r2SCAN+rVV10 predicts that the reaction SbH3(g) → SbH2* + H* (dissociative adsorption) at the two atoms of one dimer (bare Ge and bare Ge) on clean Ge(001)-2×1 (2.56 nm² cell) (remark: this method missed its lab check on barriers; a barrierless path may exist) has a transition-state energy relative to the adsorbed state of 0.61 eV, a ΔE$_{TS}$ with reactants at infinite separation as reference of -0.22 eV and a reverse barrier of 1.76 eV. r2SCAN+rVV10 predicts that the ligand transfer F* + SiI4 → I* + SiFI3, which hands I to a top La atom (originally bonded to 9 F) on (0001) LaF$_{3}$ (lateral cell area of 1.33 nm²) (remark: this method missed its lab check on barriers; other bonds change too) has a ΔE‡ relative to the adsorbed state of 0.53 eV, a saddle-point energy relative to the separated reactants of -0.25 eV, a transition-state energy relative to the adsorbed products of 1.32 eV and a max_(i<j) (E$_{j}$ − E$_{i}$) along the reaction path, including desorption of 0.85 eV. HSE06-D3(BJ)//r2SCAN+rVV10 predicts that the etch step (*O)SiF3 + HF(g) + NH3(g) → *OH + NH3(g) + SiF4(g) (HF breaking the last Si-O back bond, with NH3 as the proton's relay; once the site has reacted with 2 HF) on amorphous SiO$_{2}$ with a free OH density of 1.4 nm⁻² (surface Si with pre-reaction bonds to F of 1.56, 1.57 and 1.58 Å and to O of 1.59 Å, of which the 1.59 Å one breaks, lateral cell area 1.45 nm²) (remark: r2SCAN+rVV10 missed its lab check on barriers; a barrierless path may exist; a higher saddle may lie on the way; one patch of a glass that a learned potential made; one site of one small amorphous model; the saddle covers only a later part of the step; the surface is metastable, as it has a lower form) has an activation energy E$_{a}$ referenced to the path's starting point of 0.47 eV, a saddle-point energy relative to the separated-reactant asymptote of -1.01 eV and a ΔE$_{overall}$ (maximum of later-state minus earlier-state energy, incl. desorption) of 1.59 eV. r2SCAN+rVV10 predicts that the reaction Si-H* + Ta(OEt)5 → Si-Ta(OEt)4* + EtOH (ligand exchange on a hydrogen-ended surface) on H-saturated Si(100)-2×1 (two H per dimer, one on each Si) (periodic cell with a 1.18 nm² cross section) (remark: not checked against measurements; crowded by its periodic images) has a transition-state energy above the adsorbed reactants of 1.02 eV, a saddle-point energy relative to the reactant asymptote of 0.20 eV and a reverse energy barrier from the product state before desorption of 0.41 eV. r2SCAN+rVV10 predicts that the reaction N-H* + InMe3 → N-InMe2* + CH4 (first ligand exchange) on amorphous Si3N4 with 4.3 NH2 and 4.3 NH per nm² (periodic cell with a 1.16 nm² cross section) (remark: this method missed its lab check on barriers; its edge-sharing tetrahedra may be unusually reactive; one patch of a glass that a learned potential made) has a transition-state energy above the adsorbed reactants of 1.15 eV, a saddle-point energy relative to the reactant asymptote of -0.12 eV, a reverse energy barrier from the product state before desorption of 1.62 eV and an effective activation barrier E$_{eff}$ (maximum height of any state above any preceding state, desorption included) of 1.15 eV. HSE06-D3(BJ)//r2SCAN+rVV10 predicts that the reaction CCl4(g) → CCl3* + Cl* (dissociative adsorption) at the two atoms of one dimer (bare As and bare As) on c(4×4)β reconstruction of clean GaAs(001) (at the center dimer of a dimer block, 1.28 nm² supercell) (remark: r2SCAN+rVV10 missed its lab check on barriers; its electronic state is in doubt; the path was followed in a higher electronic state; the saddle may be that of another motion) has a transition-state energy relative to the adsorbed state of 1.48 eV, a ΔE$_{TS}$ with reactants at infinite separation as reference of 0.93 eV, a reverse barrier of 1.18 eV and an overall activation energy, largest rise from any state to a later one of 1.48 eV. r2SCAN+rVV10 gives the etch step (*Ge)2(*GeH)Si(OH) + H2O(g) + H2O(g) → (*Ge)(*GeH)Si(OH)2 + *GeH + H2O(g) (H2O breaking the Si-Ge back bond, with a second H2O as the proton's relay) on Si0.5Ge0.5(100), with OH on each dimer's Si and H on its Ge, on alternate sides of the row (at the Si that starts bonded to O at 1.66, Ge at 2.39, Ge at 2.39 and Ge at 2.46 Å, whose 2.39 Å bond breaks, 1.22 nm² cell) (remark: this method missed its lab check on barriers; one random arrangement of the alloy) an intrinsic activation barrier (referenced to the adsorbed reactants) of 1.58 eV, a saddle-point energy relative to the separated-reactant asymptote of 0.22 eV and a backward activation energy E$_{a}$,b (adsorbed products as reference) of 1.19 eV. HSE06-D3(BJ)//r2SCAN+rVV10 gives the reaction InCH3(g) + H* → InH(CH3)* (insertion in a surface bond) at a surface N atom on H-precovered InN(000$\bar{1}$) (75% H coverage of the top-layer atoms, lateral cell area 1.30 nm²) (remark: not checked against measurements) a transition-state energy relative to the adsorbed state of 1.76 eV, a ΔE$_{TS}$ with reactants at infinite separation as reference of 0.24 eV and a reverse barrier of 1.07 eV.